Na2InAl (space group No. 216), keeping the Na2InGa lattice | r2SCAN | near-Fermi-level density of states (DOS, window half-width ≈ 0.2 eV): 0.113 states/eV per atom
Cu4SnAs (space group No. 99) | LDA | near-Fermi-level density of states (DOS, window half-width ≈ 0.2 eV): 0.302 states/eV per atom
CuRu (space group No. 221) | AM05 | near-Fermi-level density of states (DOS, window half-width ≈ 0.2 eV): 1.180 states/eV per atom | mean carrier speed at the Fermi energy: 3.950 10⁵ m/s
Ni3Cu (space group No. 139), uniaxial strain ε = -3% along [110] | PBE | near-Fermi-level density of states (DOS, window half-width ≈ 0.2 eV): 1.284 states/eV per atom | mean carrier speed at the Fermi energy: 2.143 10⁵ m/s | spin polarization near the Fermi level: -68.05 % | maximum local spin moment: 0.542 μ_B | E_strain: 7.908 meV per atom | σ_uniaxial (tensile > 0): -7.933 GPa
In2Au3Sn2 (space group No. 12), keeping the In2Cu3Sn2 lattice | PBE | near-Fermi-level density of states (DOS, window half-width ≈ 0.2 eV): 0.343 states/eV per atom
W2MoReSeS7, nanosheet | PBE | near-Fermi-level density of states (DOS, window half-width ≈ 0.2 eV): 0.421 states/eV per atom | spin polarization near the Fermi level: 45.08 % | maximum local spin moment: 0.503 μ_B
RhCuAl2 (space group P4/mmm) | MS2 | near-Fermi-level density of states (DOS, window half-width ≈ 0.2 eV): 0.296 states/eV per atom | mean carrier speed at the Fermi energy: 7.294 10⁵ m/s
NiCuAl3 (space group No. 156) | PBE | near-Fermi-level density of states (DOS, window half-width ≈ 0.2 eV): 0.199 states/eV per atom
InAl5 (space group No. 12), uniaxial strain ε = +1.5% along [001] | PBEsol | near-Fermi-level density of states (DOS, window half-width ≈ 0.2 eV): 0.429 states/eV per atom | E_strain: 0.265 meV per atom | σ_uniaxial (tensile > 0): 0.096 GPa
WMo2 (space group No. 69) | PBE | near-Fermi-level density of states (DOS, window half-width ≈ 0.2 eV): 0.572 states/eV per atom | mean carrier speed at the Fermi energy: 7.306 10⁵ m/s
CdZn3 (space group No. 25), uniaxial strain ε = +1.6% along [010] | PBE | near-Fermi-level density of states (DOS, window half-width ≈ 0.2 eV): 0.285 states/eV per atom | mean carrier speed at the Fermi energy: 10.74 10⁵ m/s | E_strain: 1.236 meV per atom | σ_uniaxial (tensile > 0): 1.379 GPa
NbReS4 (space group No. 187) | rVV10 | near-Fermi-level density of states (DOS, window half-width ≈ 0.2 eV): 0.733 states/eV per atom | spin polarization near the Fermi level: 7.32 % | maximum local spin moment: 0.206 μ_B